Computed values

Calculations on LaAlGeO5 (C2/c) with r2SCAN yield an average Bader volume of La of 17.7 Å³, an average Bader volume of Al of 3.3 Å³, an average Bader volume of Ge of 7.6 Å³ and an average Bader volume of O of 13.4 Å³.
Calculations on Ti4CuSnC2 (P-6m2) with r2SCAN yield an average Bader volume of Ti of 9.8 Å³, an average Bader volume of Cu of 20.1 Å³, an average Bader volume of Sn of 25.1 Å³ and an average Bader volume of C of 13.4 Å³.
With r2SCAN, we obtain for WRh2Pt (I4/mmm) an average Bader volume of W of 13.1 Å³, an average Bader volume of Rh of 14.2 Å³ and an average Bader volume of Pt of 16.4 Å³.
Calculations on CsH2F3 (P212121) with r2SCAN yield an average Bader volume of Cs of 36.3 Å³, an average Bader volume of H of 0.9 Å³ and an average Bader volume of F of 18.7 Å³.